formula	space group	system	functional	remark	result
(101) face of α-cristobalite (SiO2) bearing 4.9 single silanol groups per square nanometer	-	reaction O-[C3H9Si]* + MoO2Cl2 → O-MoOCl2(O[C3H9Si])* at a full inhibitor layer of (dimethylamino)trimethylsilane (bound by SiMe3(NMe2) + H* → SiC3H9* + C2H7N; 2.5 per nm²), 1.63 nm² of surface per supercell	r2SCAN+rVV10	-	Bader charge of the reacting Si atom at the transition state 2.95 e; Bader charge of the reacting Mo atom at the transition state 2.55 e
dangling bond of Si3≡Si• type near the Si(001)/Al2O3 interface	-	0.9 Å into the Si from interface 1, the upper (001) face of Si against Al2O3, total charge 0, reaction: Si• + NH3 → Si-NH2 + H	HSE06	one path at one site in one model; the bonds that change differ from those named; the released atom ends up bonded, not free; not checked against measurements	energy of the reaction-path starting point relative to the neutral dangling bond and NH3 at infinite separation -0.17 eV; energy of the transition state with respect to the neutral dangling bond plus free NH3 1.75 eV
a-Si3N4 slab terminated by NH2 (4.3 nm⁻²) and NH (4.3 nm⁻²)	-	reaction [C5H7O2]* + MoOF4 → F* + [C5H7O2]MoOF3 at a full inhibitor layer of acetylacetone (enol) (bound by Hacac + NH2* → C5H7O2* + NH3; 3.4 per nm²), 1.16 nm² of surface per supercell	HSE06-D3(BJ)//r2SCAN+rVV10	not checked against measurements; its edge-sharing tetrahedra may be unusually reactive; one patch of a glass that a learned potential made; the slab has a lower form	transition-state energy relative to the separated reactants 2.21 eV; Ea from the adsorbed state 3.44 eV; ΔE_rxn (separated reactants → adsorbed products) -0.65 eV; net reaction energy with reactants and products at infinite separation -0.66 eV
In-Ga-O in the amorphous phase (In:Ga at. ratio 3:1)	-	In atom (bonded to 6 O at 2.07 to 2.59 Å), quenched structure 1, no defects	HSE06 on r2SCAN geometries	such values missed their lab check, which had only other elements; a learned potential made the glass	¹¹⁵In quadrupole coupling C_Q (eQV_zz/h) 302 MHz
bare Cu(111)	-	reaction Hf(MeCp)2Me(OMe) → Hf(MeCp)2(OMe)* + Me* (Hf(MeCp)2Me(OMe) = methoxo(methyl)bis(methylcyclopentadienyl)hafnium), 1.48 nm² cell, gas at 10 Pa	transition-state theory on r2SCAN+rVV10	this method missed its lab check on sticking probabilities; from a constrained structure, not a true saddle; the product can fall back, so it assumes a further step that takes 1 s; with estimated vibrations	lg(r_net / s⁻¹) per site, competing pathways excluded, T = 150 °C -1.3; lg(r_net / s⁻¹) per site, competing pathways excluded, T = 250 °C -3.9; lg(r_net / s⁻¹) per site, competing pathways excluded, T = 350 °C -5.7; lg(r_net / s⁻¹) per site, competing pathways excluded, T = 450 °C -7.0
dissociative electron ionisation of an isolated SiH2(C2H4) molecule into SiH2⁺, neutral C2H4 and 2 outgoing electrons	-	-	B2GP-PLYP-D3(BJ)//ωB97X-D3(BJ)	not checked against measurements	0 K thermochemical threshold energy 10.82 eV
lone indium atom on a free-standing one-layer 1T-PtS2 membrane with one missing S atom in the top face	-	-	rev-vdW-DF2 on r2SCAN+rVV10 geometries	not checked against measurements	Eb(top→bottom) through the sheet, referenced to the landing site 2.32 eV; permeation barrier through the sheet from the lower side, relative to the adsorption site where the atom lands 1.97 eV
Al substituting for Si at the Σ5 (310)[001] symmetric tilt grain boundary in fluorite CoSi2	-	1.12 solute atoms/nm²	RPBE	not checked against measurements; a lower structure may exist	energy of segregation from the same kind of site in bulk CoSi2 to the most stable site (negative if bound) -0.51 eV
I-precovered Ru(0001) (5.9 I per nm²) with adsorbed CH3	-	slab area 1.02 × 10⁻¹⁴ cm² per cell	optB88-vdW//rev-vdW-DF2	the same calculation in rev-vdW-DF2 missed its lab check on clean surfaces	adsorption energy E_ads (negative = bound) -2.04 eV; change in adsorption energy relative to the clean surface (positive = weaker binding) 0.29 eV
alpha-Al2O3	R-3c	N on O's site next to a vacancy of O, charge 0, spin 1/2, about C1 symmetry, nucleus: Al with 5 O at 1.87 to 2.04 Å and 1 N at 1.88 Å, 5.76 Å from the atom with the most spin	HSE06	-	²⁷Al CQ -7.21 MHz; electric field gradient asymmetry parameter 0.48; atomic spin population (Voronoi partitioning) 0.009 electrons; l = 0 projected spin population in the atom's PAW sphere 0.003 electrons; p-orbital spin population in the atom's PAW sphere 0.003 electrons; d-projected spin magnetization within the atom's PAW sphere 0.001 electrons
wurtzite AlN	P63mc	O–vacancy complex (O_N–V_Al), charge -1, spin 1/2, about C1 symmetry, nucleus: Al with 4 N at 1.86 to 1.89 Å, 1.86 Å from the atom with the most spin	HSE06	the isotropic part lacks core polarization	isotropic ²⁷Al HFCC -29.4 MHz; ²⁷Al dipolar hyperfine coupling b (A∥ = a_iso + 2b) 1.42 MHz
gas-phase dissociative electron attachment e⁻ + 1,3-C4H6 → CH2CHCCH2 + H⁻	-	parent molecule: 1,3-butadiene	B2GP-PLYP-D3(BJ)//ωB97X-D3(BJ)	not checked against measurements	0 K thermochemical threshold energy 3.71 eV
gas-phase dissociation PhNHMe⁺ → Ph⁺ + NHMe	-	parent molecule: N-methylaniline	ωB97M-V//ωB97X-D3(BJ)	not checked against measurements	reaction energy for dissociation at 0 K 5.07 eV
β-Ga2O3(010) prehydroxylated to 5.8 terminal and 5.8 bridging OH per nm² and then covered with 0.7 adsorbed HCl per nm²	-	removal of one surface atom as H2O(g), periodic surface cell, 1.37 nm² in area	r2SCAN+rVV10	not checked against measurements; an upper bound	lowest removal energy found among the sites, with any ligands supplied by the surface 1.03 eV
Mo(110), with half a layer of O in threefold hollows (2×1)	-	C atom (bonded to H, 2 C and Ru; one of 4 alike) of intact adsorbed tricarbonyl(1,3-cyclohexadiene)ruthenium, coverage 0.89 per nm²	r2SCAN ΔSCF on r2SCAN+rVV10 geometries	not checked against measurements; at best metastable, as a reacted form is lower	core-level C 1s binding-energy shift (relative to C bonded to H, 2 C and Ru in gaseous Ru(chd)(CO)3, 1.41, 1.43 and 2.19 Å from its heavy neighbours, after adding the adsorbate-free surface's work function) -1.31 eV; initial-state part of the C 1s shift (relative to C bonded to H, 2 C and Ru in gaseous Ru(chd)(CO)3, 1.41, 1.43 and 2.19 Å from its heavy neighbours, after adding the adsorbate-free surface's work function) 0.73 eV; final-state (screening) part of the C 1s shift (relative to C bonded to H, 2 C and Ru in gaseous Ru(chd)(CO)3, 1.41, 1.43 and 2.19 Å from its heavy neighbours, after adding the adsorbate-free surface's work function) -2.04 eV
neutral Ti atom interacting with a neutral Br atom in vacuum	-	best candidate found for the electronic ground state	scalar-relativistic r2SCAN	-	HOMO energy at 2 Å -3.42 eV; HOMO energy at 2.2 Å -3.82 eV